Computed values

Formula & Method & Valence band discontinuity ΔE$_{v}$ (positive if higher in SrS) [eV] & Conduction band discontinuity ΔE$_{c}$ (positive if higher in SrS) [eV] \\
\hline
SrS(100) deposited on MgTe$_{2}$O$_{5}$(010) & r2SCAN+rVV10 with HSE06 band edges & 0.378 & 0.523 \\